UPd2Ge2 (I4/mmm)
functional: DFT-r2SCAN
remark: not the ground state
net magnetization: 0.56 Bohr magnetons per atom

RhNiCu3Al5 (P4mm), -2% biaxial strain parallel to (100)
functional: DFT-HSE06
density of states within about 0.2 eV of the Fermi energy: 0.185 states/eV per atom
energy difference ΔE with respect to the unstrained lattice: 3.097 meV/atom
average in-plane stress (tensile positive): -2.312 GPa

MoSi2 (P6422), in the TaSi2 lattice
functional: DFT-PBEsol
lowest photon energy hν with α ≥ 10 μm⁻¹: 1.017 eV
optical reflectance for 589 nm light: 49.99 %
589 nm refractive index: 4.556
absorption index k at 589 nm: 2.360
193 nm refractive index: 1.806
absorption index k at 193 nm: 3.733
expt.: unstrained MoSi2 (C11b, I4/mmm): refractive index = 2.991 (single crystal, at 400 nm, along c, ellipsometry)

CdAu5P (P4/mmm)
functional: DFT-HSE06
calculated bandgap: 0.00 eV

In3Al2P3As2 (R3m), -1.2% biaxial strain parallel to (0001)
functional: N12
conduction-band effective mass: 0.08 m_e

Zn2Ni12CuAg (Cmmm)
functional: DFT-PBEsol
a: 6.995 Å
lattice constant b: 10.10 Å
lattice parameter c: 5.026 Å
mass per unit volume: 9.409 g cm⁻³
mean distance to the closest neighbouring atom: 2.437 Å
smallest first-neighbour distance of nickel: 2.406 Å

WOBr4 (I4)
functional: DFT (LDA)
remark: doubtful
atomic volume: 22.8 Å^3/atom

Ca2Cu3Ga (R-3m)
functional: DFT-PBEsol
ΔHf: -0.21 eV/atom

Cu2SnS2Se (Cmc21)
functional: DFT-PBEsol
atomic volume: 20.7 Å^3/atom

FeCoAl (I4mm), on the lattice of FeCoGa
functional: WC
density of states within about 0.2 eV of the Fermi energy: 0.677 states/eV per atom
avg. Fermi velocity vF: 3.334 10⁵ m/s
spin polarization near EF: -32.40 %
maximum spin magnetic moment on a single atom: 2.149 μ_B
magnetocrystalline anisotropy energy (positive for an easy axis): 0.078 meV/atom
magnetocrystalline anisotropy energy density (positive for an easy axis): 1.060 MJ/m³

VCoGe (Pnma), -2.4% biaxial strain in the (001) plane, other dimensions held
functional: optB88-vdW
remark: doubtful: the average over energy may be far from the value at the Fermi level itself, and can even change the other way
density of states within about 0.4 eV of the Fermi energy: 0.847 states/eV per atom

NbMoCo (Cm), I4mm-type ordering
functional: vdW-DF3-opt1
density of states within about 0.4 eV of the Fermi energy: 0.956 states/eV per atom

Ti4S2Se5Te (P3m1)
functional: r2SCAN+D3(BJ)
optical reflectance for 589 nm light: 38.92 %
589 nm refractive index: 2.474
absorption index k at 589 nm: 2.033
193 nm refractive index: 1.264
absorption index k at 193 nm: 1.696

Na6CrS4 (P63mc)
functional: DFT-HSE06
net magnetization: 0.36 Bohr magnetons per atom

GeI3 (R-3), -3% biaxial strain in the (10-10) plane
functional: PBEsol+D3
atomic volume: 37.0 Å^3/atom

Sc6AlGaO (P42/mmc)
functional: DFT-HSE06
remark: doubtful: it includes the strain energy of another functional's geometry
energy relative to the F-43m ordering: 0.280 meV/atom